Simulation summary

- 2H-molybdenum disulfide (P6$_{3}$/mmc), Fe dopant on a Mo site (FeMo): r²SCAN+rVV10 distance from the Fe atom to its nearest neighbour, S (charge -1) 2.25 Å, displacement of the Fe atom from the lattice site (charge -1) 0.20 Å